Calculated properties

We ran r2SCAN+rVV10 on K2(SH)I (P21/m, No. 11) and found that its b-axis hole mass m_h,b is 1.7 mₑ, its m_h* at 24° from [101] is 4.8 mₑ and its m_h* at 7° from [10−1] is 6.0 mₑ. We ran r2SCAN+rVV10 on Cu(HSeO3)2·2H2O (P21/c, No. 14) and found that its b-axis hole mass m_h,b is 13 mₑ, its hole effective mass at 2 degrees from the direction perpendicular to the ab plane is 16 mₑ and its effective hole mass along a direction 2° from the a axis is 34 mₑ. We ran r2SCAN meta-GGA on KNaTeO4 (P21/m) and found that its b-axis hole mass m_h,b is 5.2 mₑ. When Np3PN6 (Cmc21) is calculated with r2SCAN meta-GGA, the b-axis hole mass m_h,b is 5.7 mₑ, the hole mass parallel to the c-axis is 5.8 mₑ and the hole effective mass along the a axis is 7.0 mₑ. We ran r2SCAN meta-GGA on Bi2CuNbO6 (P21/c, No. 14) and found that its b-axis hole mass m_h,b is 1.1 mₑ, its effective hole mass along a direction 14° from the a axis is 1.4 mₑ and its hole effective mass at 14 degrees from the direction perpendicular to the ab plane is 2.6 mₑ. We ran r2SCAN+rVV10 on CsK2Ag3P2 (R-3m, No. 166) and found that its m* of holes parallel to the (001) plane is 0.47 mₑ and its hole mass parallel to the c-axis is 1.1 mₑ. When C17H16Br2N2 (P21, No. 4) is calculated with r2SCAN+rVV10, the effective hole mass along a direction 5° from the a axis is 4.1 mₑ, the b-axis hole mass m_h,b is 24 mₑ and the hole effective mass at 5 degrees from the direction perpendicular to the ab plane is 33 mₑ. We ran r2SCAN meta-GGA on Li3In(BO3)2 (P21/c, No. 14) and found that its m_h* at 8° from [10−1] is 2.4 mₑ, its hole effective mass at 26 degrees from the direction perpendicular to the bc plane is 17 mₑ and its b-axis hole mass m_h,b is 48 mₑ.